m-hafnium(IV) oxide, Sc substituting for Hf adjacent to Sn substituting for Hf (Sc_Hf–Sn_Hf), charge 0, spin 1/2, about C1 symmetry, nucleus: Hf with 7 O at 2.04 to 2.23 Å, 2.23 Å from the atom with the most spin; DD-PBE0 on HSE06 geometries; site spin magnetisation (Voronoi-cell integration) -0.012 electrons
4H-SiC (P63mc), B on C's site next to vanadium (V, which isn't a vacancy) on Si's site, 4H polytype, charge -1, spin 1/2, on the quasi-cubic site of C and the quasi-cubic site of Si, about Cs symmetry, nucleus: Si with 3 C at 1.90 to 1.92 Å and 1 B at 1.92 Å, 3.21 Å from the atom with the most spin, mean of 2 alike; PBEsol on HSE06 geometries (remark: a mean over unlike nuclei or directions; sensitive to the k-mesh); site spin magnetisation (Voronoi-cell integration) 0.008 electrons